First-principles data

When PdGaCl6 (P-1, no. 2) is calculated with GAM (remark: doubtful: the average over energy may be far from the value at the Fermi level itself, and can even change the other way), the DOS within ~0.2 eV of EF is 0.640 states/eV per atom.